Computed values

| Formula | System | Theory | Remark | Infrared intensity (per cell, field normal to the surface) [km/mol] |
|---|---|---|---|---|
| a-SiO2 (4.1 OH/nm²) | band of the Si-O stretch of OH bonded to Si (mixed with the bend of OH bonded to Si; motion of the slab's own bonds; the higher in wavenumber of 2 such; 2 modes per cell) at the reacting site after the step O-H* + Si(nPr)(OMe)3 → O-Si(OMe)3* + C3H8, 1.5 nm² surface cell | rev-vdW-DF2 | not checked against measurements; one small patch, and a learned potential made the glass; the product may have lower forms | 89 |
| H-terminated Si(100)-(2×1) (one H per dimer atom) | band of the skeletal bend at Mo bonded to three N and Si (mixed with the motion of the slab's own bonds; the lower in wavenumber of 2 such; one mode per cell) at the reacting site after the step Si-H* + Mo(NtBu)2(NMe2)2 → Si-Mo(NtBu)2(NMe2)* + HNMe2, 1.2 nm² surface cell | rev-vdW-DF2 | not checked against measurements; the product may have lower forms; less sure, as it couples to atoms that were held | 0.0 |